Within PBEsol, chalcopyrite CuGaSe₂ (+0.8% biaxial strain parallel to (001)) is found to have a min. optical phonon freq. at Γ (imag. as negative) of 62.92 1/cm. SnGe₂S₃ (Cm, #8) was studied in PBEsol (remark: doubtful: it relaxed to a cell whose proportions differ from the given one's by over 8%), where its min. optical phonon freq. at Γ (imag. as negative) equals 42.51 1/cm. Within PET-MAD-S 1.6 (machine-learned potential), ordered In₀.₅Ga₀.₅Sb (P3m1, #156) (+1.5% shear, axes [112̄0] and [11̄00]) is found to have a min. optical phonon freq. at Γ (imag. as negative) of 41.13 1/cm. Within PBEsol, Zn4SSe3 (R3m) is found to have a min. optical phonon freq. at Γ (imag. as negative) of 43.39 1/cm. Within SevenNet-l3i5 (machine-learned potential), TaNb₂WRu₂ (P4mm, #99) is found to have a min. optical phonon freq. at Γ (imag. as negative) of 28.39 1/cm. FeAg₃ (Pm3̄m, #221) was studied in EAM (force field) (remark: not the ground state), where its min. optical phonon freq. at Γ (imag. as negative) equals 120.7 1/cm. 1T-HfSe₂ (P3̄m1, #164) (-1% biaxial strain parallel to (0001)) was studied in CHGNet 0.3.0+D3(BJ) (machine-learned potential), where its min. optical phonon freq. at Γ (imag. as negative) equals 95.97 1/cm. hexagonal CsMgCl₃ (P6₃/mmc, #194) (-4.5% biaxial strain parallel to (0001)) was studied in PBE, where its min. optical phonon freq. at Γ (imag. as negative) equals 34.67 1/cm.